Calculations on the gas-phase DEA reaction C₂F₅COF + e⁻ → CF₂CF₂CFO⁻ + F (parent molecule: pentafluoropropionyl fluoride) with r2SCAN-D4//ωB97X-D3(BJ) (remark: not checked against measurements) yield a thermodynamic threshold energy at 0 K of 3.04 eV.

With ωB97M-V//ωB97X-D3(BJ), we obtain for the gas-phase dissociative ionization e⁻ + IrH(CO) → Ir(CO) + H⁺ + 2 e⁻ (remark: not checked against measurements; includes a large, rough spin-orbit shift) a thermodynamic threshold energy at 0 K of 16.08 eV.

Calculations on H⁻ production by DEA to gas-phase SiH₂ClI with SiHClI as the neutral fragment with B2GP-PLYP-D3(BJ)//ωB97X-D3(BJ) (remark: not checked against measurements) yield a thermodynamic threshold energy at 0 K of 3.17 eV.

With B2GP-PLYP-D3(BJ)//ωB97X-D3(BJ), we obtain for Cl⁻ production by DEA to gas-phase SnCl₃I with SnCl₂I as the neutral fragment (remark: not checked against measurements) a thermodynamic threshold energy at 0 K of -0.09 eV.

With ωB97M-V//ωB97X-D3(BJ), we obtain for the gas-phase dissociative electron attachment e⁻ + ZnCl2(NCMe) → ZnCl2⁻ + MeCN (NCMe: acetonitrile) (remark: not checked against measurements) a thermodynamic threshold energy at 0 K of -0.49 eV.

With B2GP-PLYP-D3(BJ)//ωB97X-D3(BJ), we obtain for the gas-phase dissociative ionization e⁻ + i-C3F7I → i-C3F7 + I⁺ + 2 e⁻ (parent molecule: heptafluoro-2-iodopropane) (remark: this method's mean absolute error is over its lab check's limit) a thermodynamic threshold energy at 0 K of 12.34 eV.

Calculations on the gas-phase dissociative electron attachment e⁻ + YCl2(NCO) → YCl(NCO)⁻ + Cl with CCSD(T)//ωB97X-D3(BJ) (remark: not checked against measurements) yield a thermodynamic threshold energy at 0 K of 3.58 eV.

With B2GP-PLYP-D3(BJ)//ωB97X-D3(BJ), we obtain for the gas-phase ion-pair formation e⁻ + CpH → C5H5⁺ (SMILES [C]1=CCC=C1) + H⁻ + e⁻ (parent molecule: cyclopentadiene) (remark: not checked against measurements) a thermodynamic threshold energy at 0 K of 12.47 eV.

Calculations on the gas-phase DEA reaction CH₂CHO + e⁻ → CHCHO⁻ + H (parent molecule: vinoxy radical) with PBE0-D3(BJ)//ωB97X-D3(BJ) (remark: not checked against measurements) yield a thermodynamic threshold energy at 0 K of 2.87 eV.

Calculations on the gas-phase dissociative electron attachment e⁻ + P(NH2) → P + NH2⁻ with ωB97M-V//ωB97X-D3(BJ) (remark: not checked against measurements; a ground state's spin is unsure) yield a thermodynamic threshold energy at 0 K of 2.55 eV.

Calculations on the gas-phase dissociative ionization e⁻ + C2F5Br → CF3CFBr + F⁺ + 2 e⁻ (parent molecule: bromopentafluoroethane) with r2SCAN-D4//ωB97X-D3(BJ) yield a thermodynamic threshold energy at 0 K of 22.33 eV.

Calculations on the gas-phase dissociative electron attachment e⁻ + V(vinyl)Cl3 → V(vinyl)Cl2⁻ (rearranged) + Cl with ωB97M-V//ωB97X-D3(BJ) (remark: not checked against measurements; unsure, as CCSD(T) disagrees) yield a thermodynamic threshold energy at 0 K of 0.73 eV.